DFT results

bulk solid Al₂O₃ in R-3c, etch reaction 1/2 Al2O3(s) + 3 Hacnac(g) → Al(acnac)3(g) + 1.5 H2O(g) (acnac = 4-iminopent-2-en-2-olate); HSE06-D3(BJ)//r2SCAN+rVV10 (remark: only r2SCAN+rVV10 has a lab check's verdict); net reaction energy per atom removed: 0.66 eV
α-AlF₃(011̄2) plus one AlF₃ unit, reaction Al* + 3 F* + 2 HI(g) → AlFI2(g) + 2 HF(g) at the added Al atom (originally bonded to 5 F), periodic surface cell, 1.92 nm² in area; HSE06-D3(BJ)//r2SCAN+rVV10 (remark: r2SCAN+rVV10 missed its lab check on which materials etch); net reaction energy per atom removed: 3.60 eV
HfF₄ (100) surface, reaction Hf* + 4 F* + 2 NH3(g) → Hf vacancy + HfF4(NH3)2(g) at a top Hf atom (originally bonded to 6 F), periodic surface cell, 1.52 nm² in area; rev-vdW-DF2//r2SCAN+rVV10 (remark: not checked against measurements); net reaction energy per atom removed: 0.91 eV
a-HfO₂ with 6.7 F/nm², reaction Hf* + 4 F* + 2 SiCl4(g) → Hf vacancy + HfF2Cl2(g) + 2 SiFCl3(g) at a top Hf atom (originally bonded to 5 F and 1 O), periodic surface cell, 1.19 nm² in area; ωB97M-V//r2SCAN+rVV10 (remark: r2SCAN+rVV10 missed its lab check on which materials etch; one patch of a glass that a learned potential made; the surface is metastable, as it has a lower form); net reaction energy per atom removed: 3.81 eV